thermal ALD of Mo on Mo(110) using Mo(C6H6)2 and (CH3)2NNH2, doses: 10 Pa for 2 s then 100 Pa for 10 s, with 5 s purges
functional: a mean-field microkinetic model on rev-vdW-DF2 (worse than guessing on published processes)
remark: this model missed its lab check; the model has no sink for the precursor's carbon, so any that stays limits growth; saturation is unsure, as dense layers rebuild the surface; no growth of Mo, with solid C favoured; that may be false, as this functional puts deposition too far uphill; the precursor alone deposits more if its residues can form a compound
net Mo atom uptake per ALD cycle at 400 °C: 0.00 atoms/nm²

thermal atomic layer deposition of Mo3Si from MoOCl4 followed by SiH3Cl on the Si-terminated Mo3Si(110) surface, doses: 10 Pa for 2 s then 100 Pa for 10 s, with 5 s purges
functional: a mean-field microkinetic model on optB88-vdW//rev-vdW-DF2 (worse than guessing on published processes)
remark: this model missed its lab check; some by-products' volatility is assumed; saturation is unsure, as dense layers rebuild the surface; no growth of Mo3Si, with solid SiO2 favoured; that may be false, as this functional puts deposition too far uphill; the amount may depend on the film's assumed reach
net Mo atom uptake per ALD cycle at 100 °C: 0.00 atoms/nm²
net Si atom uptake per ALD cycle at 100 °C: 0.00 atoms/nm²

MoOCl4/SiH3CH3 thermal ALD of MoSi2 (MoOCl4 dosed first) on Si-terminated t-MoSi2(112) (t = tetragonal), doses: 10 Pa for 2 s then 100 Pa for 10 s, with 5 s purges
functional: a mean-field microkinetic model on rev-vdW-DF2 (worse than guessing on published processes)
remark: this model missed its lab check; some by-products' volatility is assumed; saturation is unsure, as dense layers rebuild the surface; no growth of MoSi2, with solid SiO2 favoured; that may be false, as this functional puts deposition too far uphill; not yet steady
net Mo atom uptake per ALD cycle at 100 °C: 0.00 atoms/nm²
net Si atom uptake per ALD cycle at 100 °C: -0.014 atoms/nm²